Ni2GaGeO6 in R3, Va_O^{0} defect (site 1 of 2), 40-atom supercell by OFR2 → DOS near EF (about ±0.4 eV) 0.177 states/eV per atom, near-EF spin polarization 89.09 %, net spin magnetization integrated over the cell 12 μ_B, maximum atom-resolved spin moment 1.479 μ_B
InCr4CoSe8 in F-43m, neutral Co-on-Cr antisite, 28-atom cell by DFT (r2SCAN) → DOS near EF (about ±0.4 eV) 0.223 states/eV per atom, near-EF spin polarization 89.36 %, net spin magnetization integrated over the cell 16.97 μ_B, maximum atom-resolved spin moment 3.168 μ_B
TaNb3P4 in Cm by hybrid DFT (HSE06) (remark: doubtful: the average over energy may be far from the value at the Fermi level itself, and can even change the other way) → DOS near EF (about ±0.4 eV) 0.128 states/eV per atom
NbSn2S5Se in P1 by HSE03 → DOS near EF (about ±0.4 eV) 0.194 states/eV per atom
Nb2W2S7Te in P3m1 by rVV10 → DOS near EF (about ±0.4 eV) 0.454 states/eV per atom, G_VRH 16.41 GPa, VRH Young's modulus 44.06 GPa, stiffness matrix element C11 112.8 GPa, stiffness matrix element C12 49.78 GPa, stiffness matrix element C13 18.08 GPa
NbMoSi2C4 in P3m1, P substituting for Si (site 1 of 2), 1 in 8 by BEEF-vdW → DOS near EF (about ±0.4 eV) 0.469 states/eV per atom
SrPdGa2Si in C2 by hybrid DFT (HSE06) → DOS near EF (about ±0.4 eV) 0.263 states/eV per atom
Pd3Sn in I4/mmm, Va_Sn^{0} defect, 32-atom supercell by hybrid DFT (HSE06) → DOS near EF (about ±0.4 eV) 0.295 states/eV per atom
ZrRhIn in Amm2 by DFT-PBEsol → DOS near EF (about ±0.4 eV) 0.730 states/eV per atom
W2Ir5Pt in Amm2 by r2SCAN-L → DOS near EF (about ±0.4 eV) 0.684 states/eV per atom
TiMo3Se7Te in P1 by r2SCAN+rVV10 → DOS near EF (about ±0.4 eV) 0.373 states/eV per atom
In2BiSe4 in Imma, As_Se defect (next to 1 Bi and 3 In), 1/16 substitution by r2SCAN+SOC → DOS near EF (about ±0.4 eV) 0.255 states/eV per atom
VAu6Ag in P4/mmm, Va_Au^{0} defect (next to 8 Au and 4 V), 32-atom supercell by DFT (r2SCAN) → DOS near EF (about ±0.4 eV) 0.572 states/eV per atom, net spin magnetization integrated over the cell 0.000 μ_B, maximum atom-resolved spin moment 2.698 μ_B
La4PSb3 in Cmmm by MGGAC → DOS near EF (about ±0.4 eV) 0.096 states/eV per atom
Pd3Au13 in Amm2, Va_Au^{0} defect (site 1 of 7), 32-atom supercell by DFT-PBEsol → DOS near EF (about ±0.4 eV) 0.334 states/eV per atom
Mg4LaCu in P-62m by DFT-PBEsol → DOS near EF (about ±0.4 eV) 0.667 states/eV per atom
YPd5Sn in P4/mmm, Pd_Sn^{0} defect, 28-atom supercell by DFT (r2SCAN) → DOS near EF (about ±0.4 eV) 0.424 states/eV per atom
InAu2Sb in P4/mmm, Ge_Sb defect, 1/8 substitution by hybrid DFT (HSE06) → DOS near EF (about ±0.4 eV) 0.368 states/eV per atom
AgZnIn in P3m1, Sn substituting for In, 1 in 9 by DFT (r2SCAN) → DOS near EF (about ±0.4 eV) 0.311 states/eV per atom
γ-CuTi-type TiAg, Na_Ti defect, 1/16 substitution by hybrid DFT (HSE06) → DOS near EF (about ±0.4 eV) 0.366 states/eV per atom
TaPd2 in Immm, Pb_Pd defect, 1/18 substitution by BEEF-vdW → DOS near EF (about ±0.4 eV) 0.550 states/eV per atom
TiV3N in P4/mmm by hybrid DFT (HSE06) → DOS near EF (about ±0.4 eV) 0.518 states/eV per atom
ZrTi2N4 in Cmcm by DFT-PBEsol → DOS near EF (about ±0.4 eV) 0.103 states/eV per atom, G_VRH 167.9 GPa, VRH Young's modulus 416.3 GPa, ν_VRH 0.240
Sc3Cu2Zn in P-3m1 by DFT (r2SCAN) → DOS near EF (about ±0.4 eV) 0.721 states/eV per atom
YScCu2Ga2 in P-3m1 by DFT (LDA) → DOS near EF (about ±0.4 eV) 0.581 states/eV per atom
Pt3Ni4Ge4 in P3m1, Va_Pt^{0} defect (14-fold site), 33-atom supercell by hybrid DFT (HSE06) → DOS near EF (about ±0.4 eV) 0.318 states/eV per atom
TiCo2NiSi2 in P21/m by hybrid DFT (HSE06) → DOS near EF (about ±0.4 eV) 0.367 states/eV per atom
Nb2GaC MAX phase by DFT-PBEsol → DOS near EF (about ±0.4 eV) 0.406 states/eV per atom
delafossite PdCoO2, Rh_Pd defect, dopant: Rh, 14.3% by PBEsol+U → DOS near EF (about ±0.4 eV) 0.253 states/eV per atom
PbSnRu2O6 in R3 by DFT (r2SCAN) → DOS near EF (about ±0.4 eV) 0.424 states/eV per atom, near-EF spin polarization -73.84 %, maximum atom-resolved spin moment 0.723 μ_B
Fe2CoPt3Ni2 in Pmmm by SOGGA → DOS near EF (about ±0.4 eV) 0.822 states/eV per atom, near-EF spin polarization -41.13 %, maximum atom-resolved spin moment 3.040 μ_B
Sr2Cu3NiAs4 in P-4m2, Va_As^{0} defect (site 2 of 3), 30-atom supercell by DFT (r2SCAN) → DOS near EF (about ±0.4 eV) 0.471 states/eV per atom